Iridium incorporated on the indium sublattice in InAl3P4 (#215) (alloy with ordered site occupancies) was studied in DD-RSH-CAM, where its dNN(Ir–P) at q = -1 equals 2.34 angstrom, its Ir displacement from the ideal lattice site, charge state -1 equals 0.00 angstrom, its dNN(Ir–P) at q = -2 equals 2.32 angstrom and its Ir displacement from the ideal lattice site, charge state -2 equals 0.17 angstrom.